Computed values

orthorhombic GaAlPAs (space group #25) (under uniaxial strain of -0.8% in the [010] direction) was studied in rSCAN, where its hole effective mass mh* harmonically averaged over directions equals 0.248 m0, its E_strained − E_unstrained equals 0.580 meV per atom and its uniaxial tensile stress (negative in compression) equals -1.073 GPa.
monoclinic HfTi₃O₈ (space group #6) (+2% (001) biaxial strain, out-of-plane dimension fixed) was studied in DFT (PBE), where its hole effective mass mh* harmonically averaged over directions equals 2.390 m0.